Calculated properties

ordered MoSe1.5Te0.5 [No. 44], +1.5% isotropic strain within the (010) plane / PBE+D3(BJ) / E(ε) − E(0): 5.437 meV atom⁻¹ / ⟨σ_∥⟩ (tension positive): 2.837 GPa
Ba2SrTi3O9 [No. 35], -2.4% isotropic strain within the (010) plane / rigid-ion Morse (force field) (remark: doubtful) / E(ε) − E(0): 16.57 meV atom⁻¹ / ⟨σ_∥⟩ (tension positive): -9.121 GPa
MgZnO2 [Cm], -0.75% biaxial strain in the (001) plane / LDA / E(ε) − E(0): 0.731 meV atom⁻¹ / ⟨σ_∥⟩ (tension positive): -1.377 GPa
In3Al3AsSb5 [No. 25], (001) biaxial strain, ε_∥ = +2%, ε_⊥ = 0 / r2SCAN / E(ε) − E(0): 8.606 meV atom⁻¹ / ⟨σ_∥⟩ (tension positive): 2.134 GPa
ordered HgS0.5Se0.5 [No. 8], +1.6% isotropic strain within the (010) plane / PBEsol / E(ε) − E(0): 3.061 meV atom⁻¹ / ⟨σ_∥⟩ (tension positive): 1.153 GPa
ScNbSi [No. 69], under +0.75% shear between [001] and [010] / PET-OMAD-S (machine-learned potential) / E(ε) − E(0): 0.197 meV atom⁻¹ / shear stress component: 0.472 GPa
PdNiGeSi [No. 31], (001) biaxial strain, ε_∥ = +4.5%, ε_⊥ = 0 / PET-OMAD-S (machine-learned potential) / E(ε) − E(0): 53.92 meV atom⁻¹ / ⟨σ_∥⟩ (tension positive): 12.38 GPa
magnetite (Fe3O4), -2.4% isotropic strain within the (001) plane / SevenNet-0 (machine-learned potential) (remark: not the ground state) / E(ε) − E(0): 5.211 meV atom⁻¹ / ⟨σ_∥⟩ (tension positive): -3.215 GPa
CuH [No. 186], +2% isotropic strain within the (10-10) plane / PBEsol / E(ε) − E(0): 2.524 meV atom⁻¹ / ⟨σ_∥⟩ (tension positive): 2.843 GPa
Cd3MnO4 [No. 221], -4.5% uniaxial strain parallel to [001] / PET-OMat-S (machine-learned potential) / E(ε) − E(0): 11.52 meV atom⁻¹ / uniaxial stress σ (positive in tension): -6.544 GPa
In3Al2As2Sb3 [No. 160], -2% isotropic strain within the (0001) plane / PBE / E(ε) − E(0): 7.789 meV atom⁻¹ / ⟨σ_∥⟩ (tension positive): -2.055 GPa
ScAlO3 [No. 12], -1.6% isotropic strain within the (001) plane / rigid-ion Morse (force field) / E(ε) − E(0): 6.099 meV atom⁻¹ / ⟨σ_∥⟩ (tension positive): -5.591 GPa